Computed values

## Mg3CO (Cmme), at 16 GPa
LDA results
cell volume per atom: 12 Å³/atom

## ordered RbAuI₂.₅Cl₀.₅ (Cm, no. 8), ε_biax = -3% in the (100) plane, all other strains zero
PET-OMat-S (machine-learned potential) results
energy relative to the unstrained structure: 6.874 meV atom⁻¹
average in-plane stress (tensile positive): -0.967 GPa

## ordered BiAsSe₀.₅Te₂.₅, 2D sheet
HSE06 results
remark: doubtful
E_vac − E_VBM: 5.2 eV

## GaAlNSb (Pm, no. 6)
PET-OMat-S (machine-learned potential) results
frequency of the lowest Γ-point optical mode (negative values denote imaginary frequencies): 53.85 1/cm

## ordered Ni₂Si₀.₅Ge₀.₅O₄ (F4̄3m, no. 216), -3% isotropic strain within the (001) plane
PBE results
mass density: 5.720 g/cc
average nearest-neighbor distance: 1.807 Å
distance from oxygen to the closest atom in its first coordination shell: 1.664 Å
distance from O to its farthest first-shell neighbor: 1.790 Å
strain component in the direction normal to (001): 2.861 %

## GaBP₂ (R3m, no. 160), -1% uniaxial deformation along [0001]
HSE06@PBE results
calculated direct gap E_g,dir: 2.062 eV

## BiAlO₃ (R3̄c, no. 167)
PBEsol results
calculated direct gap E_g,dir: 2.657 eV

## Ni₄TiGeO₈ (F4̄3m, no. 216)
PBEsol results
remark: not the ground state
cell volume per atom: 10 Å³/atom

## Ga₆AlSb₇ (Imm2, no. 44), -0.5% isotropic strain within the (001) plane
MACE-MPA-0 (machine-learned potential) results
cell volume per atom: 30 Å³/atom

## aluminium arsenide, -1% isotropic strain within the (001) plane
GW (G0W0 from PBE) results
calculated band-gap energy: 2.0 eV
experiment: unstrained AlAs (cubic, F-43m): band gap 2.16 eV (indirect)

## bromide of Millon's base (R3m, no. 160), P = 2 GPa
PBEsol results
cell volume per atom: 22 Å³/atom

## ordered Ge₁.₅Si₁.₅N₄ (Pm, no. 6)
WC results
electron band mass: 0.42 m_0

## NbZrO₄ (P4/mmm, no. 123), +1.2% uniaxial deformation along [110]
MACE-MPA-0 (machine-learned potential) results
energy relative to the unstrained structure: 2.234 meV atom⁻¹
uniaxial stress (+ tensile, − compressive): 5.404 GPa

## SnSSe, 2D sheet
SCAN results
calculated band-gap energy: 1.3 eV

## zinc-blende aluminum monophosphide
r²SCAN results
cell volume per atom: 20 Å³/atom

## manganese monoselenide (Cmc2₁, no. 36)
HSE06 results
total magnetic moment per atom: 0.0 μ_B/atom

## ordered In₀.₂₅Ga₀.₇₅Te₀.₅Se₀.₅ (P3m1, no. 156), -0.8% isotropic strain within the (0001) plane
PBE+D3(BJ) results
energy relative to the unstrained structure: 1.103 meV atom⁻¹
average in-plane stress (tensile positive): -0.721 GPa

## ordered InP₀.₇₅As₀.₂₅ (I4̄2m, no. 121)
PBEsol results
bulk modulus B_0: 64 GPa

## NbPSe (Immm), +3% uniaxial strain along [010], other dimensions held
PBEsol results
mean density of states in a window of roughly ±0.2 eV centred on E_F: 0.522 states/eV per atom
energy relative to the unstrained structure: 11.97 meV atom⁻¹
uniaxial stress (+ tensile, − compressive): 6.365 GPa

## TiSnSe₄, 2D sheet
PBEsol results
workfunction: 5.9 eV

## MgCuPBr (P4/mmm)
PET-OMat-S (machine-learned potential) results
remark: without LO-TO splitting
top zone-centre optical mode: 293 1/cm

## Ru4Ge3Si (R3), -1.5% biaxial strain in the (0001) plane
PBE results
cell volume per atom: 14 Å³/atom

## LiZn (P4/mmm, no. 123)
PBE results
mean density of states in a window of roughly ±0.4 eV centred on E_F: 0.308 states/eV per atom

## lanthanum orthotantalate (P2/c, no. 13)
LAK results
calculated direct gap E_g,dir: 4.859 eV